A (3 1 0) slab of Pd3S4 in Fd-3m, no. 227 was studied in r2SCAN meta-GGA, where its surface energy equals 0.77 J/m^2.

AgCuCdSiTe4 in I-4, no. 82 was studied in r2SCAN+rVV10, where its enthalpy of formation equals -0.20 eV per atom.

Be3As2 in P42/nmc (no spin) was studied in r2SCAN+rVV10, where its enthalpy of formation equals -0.17 eV per atom.

VNi12Ge3 in P4/mmm, no. 123 was studied in r2SCAN+rVV10, where its crystal density equals 9.29 g/cm³, its energy above the convex hull of competing phases equals 1 meV/atom, its cohesive energy per atom equals 5.01 eV per atom and its DOS at the Fermi level equals 0.29 per eV per atom.

Within r2SCAN+rVV10, 4H hexagonal Ag is found to have an elongation of the Wulff shape of 1, a flatness of the equilibrium crystal habit of 1, an area fraction of the dominant facet family in the Wulff shape of 42 %, a weighted surface energy of the Wulff shape of 1.251 J/m^2, an E_f of a 5 nm nanoparticle of 0.170 eV per atom and a sphericity Ψ of the equilibrium particle shape of 0.95. In the lab, Ag (Fm-3m) shows a mean surface energy of 1.14 J/m² (crystal-vapour).

Li3ScBr6 in C2, no. 5 was studied in r2SCAN+rVV10, where its magnetic moment equals 0.00 μB per atom.

Within r2SCAN meta-GGA, WTc2As12 in C2/c, no. 15 is found to have a crystal density of 7.59 g/cm³, an energy above the convex hull of competing phases of 31 meV/atom, a cohesive energy per atom of 3.76 eV per atom and a DOS at the Fermi level of 0.25 per eV per atom.

Ni2ScSbO6 in R3 was studied in r2SCAN meta-GGA, where its enthalpy of formation equals -2.00 eV per atom.

scheelite GdAsO4 was studied in r2SCAN meta-GGA, where its shear modulus G equals 71 GPa and its Young's modulus of elasticity equals 184 GPa.

Within r2SCAN meta-GGA, a (1 0 0) slab of Ba2WO5 in Pnma, no. 62 is found to have a surface energy of 0.59 J/m^2.

La3IrSn in Pnma was studied in r2SCAN meta-GGA, where its volume equals 31.0 Å^3/atom.

Within r2SCAN+rVV10, against HSE06's band edges, interstitial Co in β-As2Te3 in R-3m, no. 166 (remark: relaxed again to a volume 9% larger than its try's) is found to have an EC − ED of 0.34 eV, an acceptor CTL w.r.t. VBM of 0.33 eV and a deepest defect energy level (above the VBM or below the CBM, whichever is closer) of 0.19 eV.

A (0 1 1) slab of TaVW in Imma, no. 74 was studied in r2SCAN meta-GGA, where its surface energy equals 3.50 J/m^2.

Within r2SCAN+rVV10, BaSr2O3 in Immm, no. 71 is found to have a crystal density of 5.45 g/cm³, an energy above the convex hull of competing phases of 24 meV/atom and a cohesive energy per atom of 5.39 eV per atom.

Within r2SCAN meta-GGA, Pt2GaSi2 in P6_3/mmc, no. 194 is found to have a bulk modulus of 165 GPa.

BaOsO3 in Pm-3m was studied in r2SCAN meta-GGA, where its enthalpy of formation equals -1.90 eV per atom.

MgTe2O5 in Pbcn, no. 60 was studied in r2SCAN meta-GGA, where its crystal density equals 5.11 g/cm³, its energy above the convex hull of competing phases equals 10 meV/atom and its cohesive energy per atom equals 4.16 eV per atom.

Within r2SCAN meta-GGA, Zr3Pd4Bi4 in I-42m, no. 121 is found to have a volume of 24.3 Å^3/atom.

zircon-type ScAsO4 in I4_1/amd, no. 141 was studied in HSE06 hybrid DFT, where its HSE06 Fermi surface complexity factor for electrons equals 1, its minimum eigenvalue of the electron effective mass tensor at the HSE06 level equals 0.53 m₀, its HSE06 conduction-band effective mass in the heavy-mass direction equals 0.59 m₀, its smallest HSE06-calculated vertical energy difference between the electron band and the next band near the CB edge equals 1.06 eV, its assured electron complexity factor (HSE06) equals 1 and its assured electron DOS mass mde calculated with the HSE06 hybrid functional equals 0.55 m₀.

Within r2SCAN meta-GGA, AsPO5 in P2_12_12_1, no. 19 is found to have a shear modulus G of 76 GPa and a Young's modulus of elasticity of 189 GPa.

A (0 1 0) slab of Ga2AlAsSe3 in Cm, no. 8 was studied in HSE06, as a correction to r2SCAN+rVV10, where its HSE06 depth of the valence band maximum below the vacuum level equals 5.86 eV and its EA (HSE06, most stable surface) equals 4.25 eV.

Within HSEsol, GaAl31Sb16P16 in C2, no. 5 is found to have a volume of 24.1 Å^3/atom.

MgIn2SnAs4 in I-42m, no. 121 was studied in r2SCAN meta-GGA, where its bulk modulus equals 55 GPa.

Mg3Pt4Al in P4/mmm, no. 123 was studied in r2SCAN meta-GGA, where its shear modulus G equals 64 GPa and its Young's modulus of elasticity equals 168 GPa.

Within the study of a defect (r2SCAN, against HSE06's band edges), interstitial H in chalcopyrite ZnGeSb2 in I-42d is found to have a mid-gap defect formation energy in the most favourable chemical-potential limit of 1.83 eV.

Cu5Au in Cmmm, no. 65 was studied in r2SCAN meta-GGA, where its magnetic moment equals 0.00 μB per atom.

Within r2SCAN meta-GGA, Ag2InGaO4 in P-3m1 is found to have a crystal density of 7.22 g/cm³, an energy above the convex hull of competing phases of 47 meV/atom and a cohesive energy per atom of 4.06 eV per atom.

Within r2SCAN+rVV10, TiGeO4 in Cmmm, no. 65 is found to have a shear modulus G of 133 GPa and a Young's modulus of elasticity of 339 GPa.

A (0 1 1) slab of Ti5Ir in Cmmm, no. 65 was studied in r2SCAN meta-GGA, where its work function equals 3.64 eV.

Within HSE06 hybrid DFT, NiSO4 in Cmcm, no. 63 is found to have a calculated minimum vertical gap between the valence and conduction bands of 5.28 eV.

Within r2SCAN+rVV10, MgMoN2 in P63/mmc is found to have an enthalpy of formation of -0.76 eV per atom.

Within r2SCAN meta-GGA, Fe3PdSb8 in P2/m, no. 10 is found to have a crystal density of 8.07 g/cm³, an energy above the convex hull of competing phases of 58 meV/atom, a cohesive energy per atom of 3.24 eV per atom and a DOS at the Fermi level of 0.18 per eV per atom.